substitutional C on the Si site with added H near the SiO₂/4H-SiC{0001} interface, 0.8 Å deep in 4H-SiC, interface 1, Si-face (0001) 4H-SiC/SiO₂ | r²SCAN (remark: one site in one model; shallow levels aren't counted; the passivant doesn't stay bonded at the defect) | stable charge with the Fermi level at the VBM of 4H-SiC: 1 e | stable charge with the Fermi level at the CBM of 4H-SiC: -1 e